Crystal; Symmetry; Case; Method; Result
Ag3In3SnSb; Pm; -2.4% biaxial strain in the (010) plane; PET-OMAD-S (machine-learned potential); "strain energy Es 4.639 meV/atom; average in-plane normal stress (+ tensile, − compressive) -1.432 GPa"
RuCoGa2; P4/mmm; -; PET-OMat-S (machine-learned potential); "Hill-averaged shear modulus GH 77.26 GPa; E_VRH 202.5 GPa; single-crystal elastic constant C11 255.5 GPa; single-crystal elastic constant C12 136.7 GPa; single-crystal elastic constant C13 134.6 GPa; single-crystal elastic constant C33 280.2 GPa"